Simulation summary

the surface reaction Al(CH$_{2}$CHCH$_{2}$)(CH$_{3}$)_ads → Al(CH$_{3}$)_ads + CH$_{2}$CHCH$_{2}$_ads on Ni$_{2}$Al$_{3}$(10$\bar{1}$1), Al termination was studied in rev-vdW-DF2, where its Al-C distance in the transition state (breaking bond) equals 3.57 Å, its magnitude of the transition state's imaginary frequency (rigid slab) equals 45 cm-1 and its zero-point correction to the forward barrier equals -0.01 eV.

the reaction Al(CH3)2Cl* → Al(CH3)Cl* + CH3* on Al/Ir-terminated IrAl(110) precovered with 3.9 Al per nm² (1.02 nm² cell) was studied in rev-vdW-DF2 (remark: the saddle is mainly another motion than the bond's breaking; further bonds break past the saddle), where its Al-C distance in the transition state (breaking bond) equals 2.06 Å, its magnitude of the transition state's imaginary frequency (rigid slab) equals 106 cm-1, its net Bader charge on the adsorbate in the transition state equals -0.88 e and its zero-point correction to the forward barrier equals -0.02 eV.

Al(CH$_{3}$)$_{3}$* → Al(CH$_{3}$)$_{2}$* + CH$_{3}$* on Pt(111) was studied in rev-vdW-DF2 (remark: a reactant or product has no intact minimum; further bonds break past the saddle), where its Al-C distance in the transition state (breaking bond) equals 2.92 Å, its magnitude of the transition state's imaginary frequency (rigid slab) equals 80 cm-1, its net Bader charge on the adsorbate in the transition state equals 1.28 e and its zero-point correction to the forward barrier equals -0.01 eV.

Within rev-vdW-DF2, the reaction Al(CH3)* → Al* + CH3* on Al-terminated Al3Ti(110) precovered with 5.7 Al(CH3) per nm² (surface cell area 1.4 nm²) (remark: the layer has a lower arrangement that the search missed; the barrier may be too high, as the path starts above the reactants' lowest state; the saddle has no imaginary mode on a rigid slab; the search may have missed a lower arrangement of the layer) is found to have a Al-C distance in the transition state (breaking bond) of 2.30 Å, a net Bader charge on the adsorbate in the transition state of -0.72 e and a zero-point correction to the forward barrier of -0.03 eV.

the reaction Al(CH3)2(Cp)* → Al(CH3)(Cp)* + CH3* on Al-terminated D023-ZrAl3(110) was studied in rev-vdW-DF2 (remark: the saddle has no imaginary mode on a rigid slab), where its Al-C distance in the transition state (breaking bond) equals 2.35 Å, its net Bader charge on the adsorbate in the transition state equals -1.17 e and its zero-point correction to the forward barrier equals -0.01 eV.